| compound | system | method | remark | result |
|---|---|---|---|---|
| vitreous MgSiO3 | one H2 molecule, at one cell's bottleneck, in a ring of 2 Mg, 2 Si and 4 O atoms, centred 1.8 Å from the nearest atom of the undisturbed glass, closest contact H to Mg 1.86 Å | r²SCAN+rVV10 | not checked against measurements; a learned potential made the glass; a lower path may be missing | activation energy for permeation, from the gas phase to the top of the easiest path through the glass 1.46 eV; energy barrier for diffusion along the easiest path through the glass (highest point minus lowest-energy site) 1.60 eV; permeation-barrier zero-point correction ΔE_ZPE 0.21 eV |
| organosilicate glass (SiCOH) in porous form (methyl:Si = 2:3, cell formula Si27C18O45H54) | one triplet O2 molecule, at one cell's bottleneck, centred 3 Å from the nearest atom of the undisturbed glass, closest contact O to H 2.84 Å | r²SCAN+rVV10 | not checked against measurements; the glass is a bond-switching model; the search can miss sites where the gas takes an electron or reacts; a lower path may be missing; the top is approximate, as no saddle converged | activation energy for permeation, from the gas phase to the top of the easiest path through the glass -0.12 eV; energy barrier for diffusion along the easiest path through the glass (highest point minus lowest-energy site) 0.08 eV; permeation-barrier zero-point correction ΔE_ZPE 0.01 eV |
| amorphous HfAl2O5 | one He atom, at one cell's bottleneck, in a ring of 4 Al and 4 O atoms, centred 1.26 Å from the nearest atom of the undisturbed glass, closest contact He to Al 1.84 Å | r²SCAN+rVV10 | not checked against measurements; a learned potential made the glass; bonds of the glass change | activation energy for permeation, from the gas phase to the top of the easiest path through the glass 2.11 eV; energy barrier for diffusion along the easiest path through the glass (highest point minus lowest-energy site) 1.85 eV; permeation-barrier zero-point correction ΔE_ZPE 0.09 eV |
| vitreous Al3O3N | one He atom | PBE0-D3(BJ) on r²SCAN+rVV10 geometries | not checked against measurements; a learned potential made the glass | activation energy for permeation, from the gas phase to the top of the easiest path through the glass (median of 5 cells) 1.83 eV; median Ea for diffusion (highest transition state on the easiest route through the glass vs. the most stable site, n = 5 cells) 1.54 eV |
| hydrogenated amorphous silicon carbonitride (SiCN:H) with 39% H (modelled as Si36N22C28H54) | one Ar atom, at one cell's bottleneck, centred 1.81 Å from the nearest atom of the undisturbed glass, closest contact Ar to H 2.62 Å | PBE0-D3(BJ) on r²SCAN+rVV10 geometries | not checked against measurements; the glass is a bond-switching model | activation energy for permeation, from the gas phase to the top of the easiest path through the glass 0.22 eV; energy barrier for diffusion along the easiest path through the glass (highest point minus lowest-energy site) 0.45 eV |
| H-free a-SiO_xC_y with 9 at.% C (cell composition Si42C10O64) | one H2 molecule, at one cell's bottleneck, in a ring of 7 Si and 7 O atoms, centred 2.3 Å from the nearest atom of the undisturbed glass, closest contact H to O 2.21 Å | r²SCAN+rVV10 | not checked against measurements; the glass is a bond-switching model | activation energy for permeation, from the gas phase to the top of the easiest path through the glass 0.20 eV; energy barrier for diffusion along the easiest path through the glass (highest point minus lowest-energy site) 0.34 eV; permeation-barrier zero-point correction ΔE_ZPE 0.12 eV |
| PSG with a cation fraction P/(P + Si) of 1/9 (model Si32P4O74) | one N2 molecule, at one cell's bottleneck, in a ring of 9 Si and 9 O atoms, centred 1.45 Å from the nearest atom of the undisturbed glass, closest contact N to O 2.60 Å | PBE0-D3(BJ) on r²SCAN+rVV10 geometries | not checked against measurements; the glass is a bond-switching model | activation energy for permeation, from the gas phase to the top of the easiest path through the glass 1.07 eV; energy barrier for diffusion along the easiest path through the glass (highest point minus lowest-energy site) 1.39 eV |
| vitreous Si4O5N2 | one HF molecule, at one cell's bottleneck, in a ring of 6 Si, 1 N and 5 O atoms, centred 2.11 Å from the nearest atom of the undisturbed glass, closest contact H to O 1.55 Å | r²SCAN on r²SCAN+rVV10 geometries | not checked against measurements; a learned potential made the glass; for the intact gas, which may also react with the glass | activation energy for permeation, from the gas phase to the top of the easiest path through the glass 0.62 eV; energy barrier for diffusion along the easiest path through the glass (highest point minus lowest-energy site) 1.06 eV |
| amorphous SiC:H with a hydrogen content of 42 at.% (simulation cell Si40C44H60) | one Xe atom | r²SCAN+rVV10 | not checked against measurements; the glass is a bond-switching model; in some cells the top is approximate, as no saddle converged | activation energy for permeation, from the gas phase to the top of the easiest path through the glass (median of 5 cells) 3.67 eV; ZPE-corrected permeation barrier (highest point on the lowest-barrier path through the glass, relative to the free gas, median of 5 cells) 3.69 eV; median Ea for diffusion (highest transition state on the easiest route through the glass vs. the most stable site, n = 5 cells) 3.28 eV; zero-point-corrected migration barrier (maximum along the most favorable pathway through the glass, referenced to the deepest site, median of 5 simulation cells) 3.28 eV |
| organosilica glass (SiCOH) with Si:CH3 = 3:1 (model composition Si30C10O55H30) | one Cl2 molecule, at one cell's bottleneck, in a ring of 9 Si and 9 O atoms, centred 2.11 Å from the nearest atom of the undisturbed glass, closest contact Cl to O 2.58 Å | rev-vdW-DF2 on r²SCAN+rVV10 geometries | not checked against measurements; the glass is a bond-switching model; a lower path may be missing | activation energy for permeation, from the gas phase to the top of the easiest path through the glass 0.94 eV; energy barrier for diffusion along the easiest path through the glass (highest point minus lowest-energy site) 1.45 eV |
| vitreous Ta2O5 | one H2O molecule, at one cell's bottleneck, in a ring of 7 Ta and 7 O atoms, centred 1.98 Å from the nearest atom of the undisturbed glass, closest contact H to O 1.80 Å | rev-vdW-DF2 on r²SCAN+rVV10 geometries | not checked against measurements; a learned potential made the glass; bonds of the glass change; for the intact gas, which may also react with the glass; one of the path's saddles is unconfirmed, so the barrier may be too low; a lower path may be missing | activation energy for permeation, from the gas phase to the top of the easiest path through the glass 1.18 eV; energy barrier for diffusion along the easiest path through the glass (highest point minus lowest-energy site) 2.17 eV |
| vitreous Al2SiO5 | one triplet O2 molecule, at one cell's bottleneck, in a ring of 4 Al, 2 Si and 6 O atoms, centred 1.77 Å from the nearest atom of the undisturbed glass, closest contact O to O 2.41 Å | r²SCAN+rVV10 | not checked against measurements; a learned potential made the glass; the search can miss sites where the gas takes an electron or reacts | activation energy for permeation, from the gas phase to the top of the easiest path through the glass 1.65 eV; energy barrier for diffusion along the easiest path through the glass (highest point minus lowest-energy site) 1.66 eV; permeation-barrier zero-point correction ΔE_ZPE 0.06 eV |